Calculations on SrNa2O2 [P-3m1, trigonal] with r2SCAN yield an E_form of -2.03 eV per atom.

Calculations on In4GaAsSb4 [Imm2] (-0.8% biaxial strain in the (001) plane) with SOGGA yield a volume of 31.5 Å³/atom.

With MACE-MPA-0 (machine-learned potential), we obtain for Zn2MgSe3 [P-3m1, trigonal] an E_form of -0.70 eV per atom.

With MACE-MPA-0 (machine-learned potential), we obtain for Fe8PtCo2 [C2/m, monoclinic] an arithmetic mean of the Voigt and Reuss shear moduli of 85.50 GPa, a VRH Young's modulus of 225.4 GPa, a ν_VRH of 0.318, a polycrystalline longitudinal sound velocity of 5.857 km s⁻¹, an isotropic aggregate V_S of 3.024 km s⁻¹ and a Debye characteristic temperature from elastic data of 437.1 K.